Computed values

1. NbTaGe$_{2}$As$_{2}$ (P4mm): r²SCAN unscreened Drude plasma frequency ħω_p 2.56 eV, minimum principal-axis bare plasma energy ħω_p,min 2.27 eV, first (lowest) plasmon energy 19.76 eV, total solar absorptance of an opaque surface 52 %, visible light transmittance of a 10 nm film 20 %, energy width ΔE of the hyperbolic window 0.00 eV